DFT results

Sr₄HfO₆ (R-3c, rhombohedral) | HSE06 | BTE-calculated κ_latt in the direction of easiest heat flow at 300 K (DFT-HSE06): 3.38 W/(m K)
Ruddlesden–Popper Ba₃Zr₂O₇ | HSE06 | calculated minimum direct band gap: 4.87 eV | ρ: 6.13 g/cm³ | ΔE vs. competing phases: -1 meV atom⁻¹